DFT results

[r2SCAN+rVV10] CuS2 (Pa-3): plasma frequency = 4.34 eV, root-mean-square Fermi velocity = 4.83 ×10⁵ m/s, interconnect figure of merit ρλ = 12.9 ×10⁻¹⁶ Ω m²
[r²SCAN] Mg3RhGa4 (C2/m): plasma frequency = 4.77 eV, root-mean-square Fermi velocity = 7.55 ×10⁵ m/s, interconnect figure of merit ρλ = 17.5 ×10⁻¹⁶ Ω m², min. plasma freq. = 3.93 eV, maximum plasma frequency = 5.90 eV, product of resistivity and electron mean free path along the most favourable axis = 12.3 ×10⁻¹⁶ Ω m²
[r²SCAN] Ni3Pt4B2 (C2/m): plasma frequency = 4.57 eV, root-mean-square Fermi velocity = 4.30 ×10⁵ m/s, interconnect figure of merit ρλ = 10.8 ×10⁻¹⁶ Ω m², min. plasma freq. = 4.00 eV, maximum plasma frequency = 5.45 eV, product of resistivity and electron mean free path along the most favourable axis = 7.80 ×10⁻¹⁶ Ω m²
[r²SCAN] Ba2AgZn4In3 (P-4m2): plasma frequency = 4.11 eV, root-mean-square Fermi velocity = 6.50 ×10⁵ m/s, interconnect figure of merit ρλ = 19.9 ×10⁻¹⁶ Ω m², min. plasma freq. = 3.09 eV, maximum plasma frequency = 4.53 eV, product of resistivity and electron mean free path along the most favourable axis = 16.4 ×10⁻¹⁶ Ω m²